Calculated properties

HBr-induced splitting of In(OH)2(H2O)-AsH2 (InAs model cluster) at its In–As bond under aqueous conditions, 3 more waters included explicitly, 1 mol dm⁻³ etchant with its components already associated, metal first takes up the new ligand; DLPNO-CCSD(T)/CBS//B3LYP-D4 plus ωB97M-V/SMD solvation (remark: this method missed its lab check; in ωB97M-V/SMD it lies below a neighboring minimum, so is no barrier from that side; includes the metal's uptake of water; the metal may hold too few waters); ΔG(separated reactants → In-As cleavage TS3) at 25 °C -24.3 kJ/mol
Si–Si bond cleavage in the SiGe cluster model SiF3-Si(SiH3)2GeH3 by F⁻ in aqueous solution, plus 3 explicit H2O, etchant conc. 1 M, proceeding associatively; ωB97M-V/C-PCM//B3LYP-D4 (remark: this method missed its lab check; the vibrations don't confirm a saddle); ΔG(TS3) vs. separated reactants, Si–Si bond breaking, T = 25 °C 8.2 kJ/mol
Si–N bond-breaking reaction of Si(NH2)3-NHSiH3 (a cluster representing silicon nitride) with HF and H3PO4 in water, 3 more waters included explicitly, 1 mol dm⁻³ etchant with its components already associated, proceeds associatively; ωB97M-V/C-PCM//B3LYP-D4 (remark: this method missed its lab check); free energy of the third transition state (Si–O bond forming, hydrogen transfer) with respect to the isolated reactants at 25 °C -21.5 kJ/mol; Gibbs energy ΔG at 25 °C of the third intermediate (an adduct) referenced to infinitely separated reactants -120.9 kJ/mol; ΔG‡ of TS4 (H transfer) measured from the separated reactants at 25 °C -85.1 kJ/mol
Si-O bond cleavage in SiF3-OSi(OH)3 by H2O(aq) aided by AcOH, with SiF3-OSi(OH)3 as a model cluster for SiO2, plus 3 explicit H2O, etchant conc. 1 M, proceeding associatively; LC-ωPBE-D3(BJ)/SMD//B3LYP-D4 (remark: this method missed its lab check; in ωB97M-V/SMD it lies below a neighboring minimum, so is no barrier from that side); ΔG‡ of TS3 (step with 2 H transfers) with respect to the separated reactants at 25 °C 12.6 kJ/mol
Si–N scission reaction between F⁻ and a water-solvated silicon nitride cluster (Si(NH2)2(OH)-NHSiH3), plus 6 explicit H2O, etchant conc. 1 M, proceeding associatively; ωB97M-V/SMD//B3LYP-D4 (remark: this method missed its lab check; in ωB97M-V/SMD it lies below a neighboring minimum, so is no barrier from that side); Gibbs energy ΔG at 25 °C of transition state 3 (silicon–nitrogen bond cleavage accompanied by hydrogen transfer) referenced to infinitely separated reactants 40.2 kJ/mol
aqueous cleavage of the Si-O bond of Si(OH)3-OAs(OH)2 (a cluster model of arsenic-doped oxide) by HF2⁻ with NH4⁺, 3 more waters included explicitly, 1 mol dm⁻³ etchant with its components already associated, proceeds associatively; r²SCAN-D4/SMD//B3LYP-D4 (remark: this method missed its lab check; in ωB97M-V/SMD it lies below a neighboring minimum, so is no barrier from that side); ΔG(separated reactants → Si-O cleavage TS3) at 25 °C 23.3 kJ/mol
hydrolytic cleavage of the silicon–oxygen bond of the SiO2 model compound SiF3-OSiH3 by H3O⁺ in aqueous acid, 1 further explicit water, etchant at 1 mol/L, associative path; r²SCAN-D4/SMD//B3LYP-D4 (remark: this method missed its lab check; in ωB97M-V/SMD it lies below a neighboring minimum, so is no barrier from that side; with so few waters the separated reactants lie too high, so the etchant seems too reactive); ΔG(separated reactants → Si-O cleavage TS3) at 25 °C 81.3 kJ/mol
aqueous cleavage of the Si-As bond of SiH2(OH)-AsH2 (a cluster model of arsenic-doped silicon) by acid hydrolysis with H3O⁺, plus 3 explicit H2O, etchant conc. 1 M, proceeding associatively; r²SCAN-D4/SMD//B3LYP-D4 (remark: this method missed its lab check; the vibrations don't confirm a saddle; probably too high, as the hydronium must stay beside the bond); Gibbs energy ΔG at 25 °C of transition state 3 (silicon–arsenic bond cleavage accompanied by hydrogen transfer) referenced to infinitely separated reactants 50.8 kJ/mol
W–O bond cleavage in WO2(OH)-OWO2OH (WO3 cluster model) by HF2⁻ and NH4⁺ in aqueous solution, 3 more waters included explicitly, 1 mol dm⁻³ etchant with its components already associated, metal first takes up the new ligand; PBE0-D3(BJ)/SMD//B3LYP-D4 (remark: this method missed its lab check; the vibrations don't confirm a saddle; includes the metal's uptake of water; the metal may hold too few waters; forms with a further bridge, which can be much lower, were left out); ΔG(separated reactants → W-O cleavage TS3) at 25 °C -33.9 kJ/mol
H3PO4-induced splitting of Ga(OH)2(H2O)-PH2 (GaP model cluster) at its Ga–P bond under aqueous conditions, 2 added explicit waters, c(etchant) = 1 mol/L, via initial addition of the new group to the metal; LC-ωPBE-D3(BJ)/SMD//B3LYP-D4 (remark: this method missed its lab check; in ωB97M-V/SMD it lies below a neighboring minimum, so is no barrier from that side; includes the metal's uptake of water; the metal may hold too few waters); ΔG(separated reactants → Ga-P cleavage TS3) at 25 °C -27.6 kJ/mol
OH⁻-mediated Si–N bond scission in the SiCN model cluster SiF3-NHSi(CH3)3 in water, plus 3 explicit H2O, etchant conc. 1 M, proceeding associatively; ωB97M-V/C-PCM//B3LYP-D4 (remark: this method missed its lab check; in ωB97M-V/SMD it lies below a neighboring minimum, so is no barrier from that side); free energy of the H-transfer transition state TS3 relative to the isolated reactants at 25 °C -23.7 kJ/mol
HF-induced splitting of Hf(OH)3-OHf(OH)3 (HfO2 model cluster) at its Hf–O bond under aqueous conditions, 1 M etchant, no further explicit water, pathway beginning with the metal binding the incoming group; r²SCAN-D4/SMD//B3LYP-D4 (remark: this method missed its lab check; in ωB97M-V/SMD it lies below a neighboring minimum, so is no barrier from that side; includes the metal's uptake of water; the metal may hold too few waters; forms with a further bridge, which can be much lower, were left out); ΔG(separated reactants → Hf-O cleavage TS3) at 25 °C -28.0 kJ/mol
the aqueous cleavage of the Si-O bond of SiF3-OH by H3PO4, 3 further explicit waters, etchant at 1 mol/L, associative path; ωB97M-V/C-PCM//B3LYP-D4 (remark: this method missed its lab check; no saddle was found, so a constrained structure stands in for it); ΔG(separated reactants → Si-O cleavage TS3) at 25 °C 39.7 kJ/mol
acid hydrolysis of the Ge–O bond in Ge(OH)3-OSiH3 (a cluster model of SiGe oxide) with aqueous H3O⁺, plus 4 explicit H2O, etchant conc. 1 M, proceeding associatively; ωB97M-V/SMD//B3LYP-D4 (remark: this method missed its lab check; in ωB97M-V/SMD it lies below a neighboring minimum, so is no barrier from that side; probably too high, as the hydronium must stay beside the bond); free energy of the H-transfer transition state TS3 relative to the isolated reactants at 25 °C 50.6 kJ/mol; G(TS4) − G(separated reactants) for Ge-O cleavage at 25 °C 52.0 kJ/mol
Si–O bond scission by H2F3⁻(aq) in the As-doped oxide cluster model Si(OH)3-OAs(OH)2, plus 3 explicit H2O, etchant conc. 1 M, proceeding associatively; ωB97M-V/SMD//B3LYP-D4 (remark: this method missed its lab check; in ωB97M-V/SMD it lies below a neighboring minimum, so is no barrier from that side); Gibbs energy ΔG at 25 °C of transition state 3 (silicon–oxygen bond cleavage accompanied by hydrogen transfer) referenced to infinitely separated reactants 14.4 kJ/mol
aqueous Si–N bond cleavage in Si(NH2)(OH)2-N(SiH3)2 (Si3N4 cluster model) by H2O with the assistance of NH3, plus 3 explicit H2O, etchant conc. 1 M, proceeding associatively; LC-ωPBE-D3(BJ)/SMD//B3LYP-D4 (remark: this method missed its lab check; in ωB97M-V/SMD it lies below a neighboring minimum, so is no barrier from that side); free energy of the H-transfer transition state TS3 relative to the isolated reactants at 25 °C 52.3 kJ/mol; G_rel of TS4 (Si-N scission, H transfer, T = 25 °C, isolated reactants as zero) 54.0 kJ/mol
the aqueous cleavage of the Si-Ge bond of SiH2(GeH3)-GeH3 (a cluster model of SiGe) by HF, 6 further explicit waters, etchant at 1 mol/L, associative path; LC-ωPBE-D3(BJ)/SMD//B3LYP-D4 (remark: this method missed its lab check; in ωB97M-V/SMD it lies below a neighboring minimum, so is no barrier from that side); free energy of the H-transfer transition state TS3 relative to the isolated reactants at 25 °C 103.0 kJ/mol
HF-induced splitting of SiF3-OSi(OH)3 (SiO2 model cluster) at its Si–O bond under aqueous conditions, 1 further explicit water, etchant at 1 mol/L, associative path; DLPNO-CCSD(T)/CBS//B3LYP-D4 plus ωB97M-V/SMD solvation (remark: this method missed its lab check; no saddle was found, so a constrained structure stands in for it); ΔG(separated reactants → Si-O cleavage TS3) at 25 °C 36.6 kJ/mol
HF-induced splitting of AlCl2(H2O)-PH2 (AlP model cluster) at its Al–P bond under aqueous conditions, 3 added explicit waters, c(etchant) = 1 mol/L, via initial addition of the new group to the metal; ωB97M-V/C-PCM//B3LYP-D4 (remark: this method missed its lab check; in ωB97M-V/SMD it lies below a neighboring minimum, so is no barrier from that side; includes the metal's uptake of water; the metal may hold too few waters); ΔG(separated reactants → Al-P cleavage TS3) at 25 °C -119.0 kJ/mol
Ge–Si bond oxidation in GeHF2-SiH3 (SiGe cluster model) by aqueous H2O2, with 3 extra water molecules treated explicitly, 1 mol L⁻¹ etchant, oxidation via a multistep mechanism; r²SCAN-D4/SMD//B3LYP-D4 (remark: this method missed its lab check); Gibbs energy of the third transition state relative to the separated reactants (Ge-O forms, O-O breaks and 2 H transfers, 25 °C) 41.9 kJ/mol
HF-induced splitting of WO2(OH)-OWO2OH (WO3 model cluster) at its W–O bond under aqueous conditions, 2 added explicit waters, c(etchant) = 1 mol/L, via initial addition of the new group to the metal; ωB97M-V/SMD//B3LYP-D4 (remark: this method missed its lab check; no saddle was found, so a constrained structure stands in for it; includes the metal's uptake of water; the metal may hold too few waters; forms with a further bridge, which can be much lower, were left out); ΔG(separated reactants → W-O cleavage TS3) at 25 °C 2.4 kJ/mol
the aqueous cleavage of the Si-N bond of SiF3-NHSi(NH2)3 (a cluster model of silicon nitride) by OH⁻, 3 further explicit waters, etchant at 1 mol/L, associative path; LC-ωPBE-D3(BJ)/SMD//B3LYP-D4 (remark: this method missed its lab check; in ωB97M-V/SMD it lies below a neighboring minimum, so is no barrier from that side); free energy of the H-transfer transition state TS3 relative to the isolated reactants at 25 °C -24.1 kJ/mol
the aqueous cleavage of the Si-O bond of SiF-O at a corner of the prism Si6O9, on the edge between its two triangles, whose other corners bear H (a cluster model of SiO2) by HF, 3 further explicit waters, etchant at 1 mol/L, associative path; r²SCAN-D4/SMD//B3LYP-D4 (remark: this method missed its lab check; in ωB97M-V/SMD it lies below a neighboring minimum, so is no barrier from that side); free energy of the H-transfer transition state TS3 relative to the isolated reactants at 25 °C 39.1 kJ/mol
HBr-induced splitting of In(OH)2(H2O)-PH2 (InP model cluster) at its In–P bond under aqueous conditions, 3 more waters included explicitly, 1 mol dm⁻³ etchant with its components already associated, metal first takes up the new ligand; r²SCAN-D4/SMD//B3LYP-D4 (remark: this method missed its lab check; in ωB97M-V/SMD it lies below a neighboring minimum, so is no barrier from that side; includes the metal's uptake of water; the metal may hold too few waters); ΔG(separated reactants → In-P cleavage TS3) at 25 °C -33.1 kJ/mol
the aqueous cleavage of the Si-N bond of Si(NHSiH3)(OH)2-NHSiH3 (a cluster model of silicon nitride) by HF2⁻, 3 further explicit waters, etchant at 1 mol/L, associative path; LC-ωPBE-D3(BJ)/SMD//B3LYP-D4 (remark: this method missed its lab check); ΔG(separated reactants → Si-N cleavage TS3) at 25 °C 16.9 kJ/mol
GeH3-SiH3 + NH4⁺/F⁻ (aqueous Ge–Si cleavage, SiGe cluster model), direct mechanism with no adduct intermediate, 3 additional explicit waters, preformed etchant complex at 1 mol/L; PBE0-D3(BJ)/SMD//B3LYP-D4 (remark: this method missed its lab check; in ωB97M-V/SMD it lies below a neighboring minimum, so is no barrier from that side); free energy of the H-transfer transition state TS3 relative to the isolated reactants at 25 °C 157.0 kJ/mol
aqueous cleavage of the Si-P bond of SiH2(OH)-PH2 (a cluster model of phosphorus-doped silicon) by water (helped by H3PO4), plus 3 explicit H2O, etchant conc. 1 M, proceeding associatively; PBE0-D3(BJ)/SMD//B3LYP-D4 (remark: this method missed its lab check; in ωB97M-V/SMD it lies below a neighboring minimum, so is no barrier from that side); ΔG(separated reactants → TS3, 25 °C) for Si–P cleavage coupled with 4 H transfers 35.2 kJ/mol
hydrolytic cleavage of the germanium–oxygen bond of the GeO model compound Ge(OH)-OGeOH by H3O⁺ in aqueous acid, plus 3 explicit H2O, etchant conc. 1 M, proceeding associatively; ωB97M-V/C-PCM//B3LYP-D4 (remark: this method missed its lab check; in ωB97M-V/SMD it lies below a neighboring minimum, so is no barrier from that side); free-energy change at 25 °C on going from the isolated reactants to the third transition state (formation of the Ge-O bond) 17.1 kJ/mol; G(TS4) − G(separated reactants) for Ge-O cleavage at 25 °C 8.8 kJ/mol
the aqueous cleavage of the Si-O bond of Si(OSiH3)F2-OSiH3 (a cluster model of SiO2) by HF2⁻, 2 further explicit waters, etchant at 1 mol/L, associative path; ωB97M-V/C-PCM//B3LYP-D4 (remark: this method missed its lab check; in ωB97M-V/SMD it lies below a neighboring minimum, so is no barrier from that side); free energy of the H-transfer transition state TS3 relative to the isolated reactants at 25 °C 20.6 kJ/mol
HF2⁻-mediated Si–O bond scission in the SiO2 model cluster SiF3-OSi(OH)3 in water, plus 6 explicit H2O, etchant conc. 1 M, proceeding associatively; r²SCAN-D4/SMD//B3LYP-D4 (remark: this method missed its lab check; in ωB97M-V/SMD it lies below a neighboring minimum, so is no barrier from that side); free energy of the H-transfer transition state TS3 relative to the isolated reactants at 25 °C -48.1 kJ/mol
two-HF cleavage of the B-O bond of the BSG cluster BF2-OSi(OH)3, aqueous phase, 3 more waters included explicitly, 1 mol dm⁻³ etchant with its components already associated, proceeds associatively; ωB97M-V/SMD//B3LYP-D4 (remark: this method missed its lab check; no saddle was found, so a constrained structure stands in for it); ΔG(separated reactants → B-O cleavage TS3) at 25 °C 40.7 kJ/mol